Simulation summary

orthorhombic C6H10O [P2_12_12_1]; r2SCAN+rVV10; gap slope with pressure -0.8 meV/GPa; calculated gap slope with log volume 0.01 eV; calculated least direct gap slope with log volume -0.07 eV; hydrostatic bulk modulus 11.2 GPa
NaAuO2 [Cmcm]; r2SCAN meta-GGA; gap slope with pressure -24.7 meV/GPa; calculated gap slope with log volume 0.85 eV; calculated least direct gap slope with log volume 0.86 eV; hydrostatic bulk modulus 34.3 GPa
cubic MgTe [Fm-3m]; r2SCAN+rVV10; gap slope with pressure 11.5 meV/GPa; calculated gap slope with log volume -0.59 eV; calculated least direct gap slope with log volume -3.37 eV; hydrostatic bulk modulus 51.7 GPa
rhombohedral YScIn2O6 [R3]; r2SCAN meta-GGA; gap slope with pressure 38.7 meV/GPa; calculated gap slope with log volume -6.45 eV; calculated least direct gap slope with log volume -6.58 eV; hydrostatic bulk modulus 167 GPa
monoclinic C11H10N2O [Cc]; r2SCAN+rVV10; gap slope with pressure -89.3 meV/GPa; calculated gap slope with log volume 1.15 eV; calculated least direct gap slope with log volume 0.81 eV; hydrostatic bulk modulus 12.9 GPa
In(TeO3)Br [P21/c]; r2SCAN+rVV10; gap slope with pressure -5.8 meV/GPa; calculated gap slope with log volume 0.22 eV; calculated least direct gap slope with log volume 0.96 eV; hydrostatic bulk modulus 38.0 GPa
monoclinic Ba2YMoO6 [P2_1/c]; r2SCAN+U; gap slope with pressure -11.2 meV/GPa; calculated gap slope with log volume 1.62 eV; log moment slope with log volume 0.28; hydrostatic bulk modulus 145 GPa
orthorhombic WOF3 [P2_12_12_1]; r2SCAN+U; gap slope with pressure -65.5 meV/GPa; calculated gap slope with log volume 2.21 eV; calculated least direct gap slope with log volume 2.21 eV; log moment slope with log volume -0.06; hydrostatic bulk modulus 33.8 GPa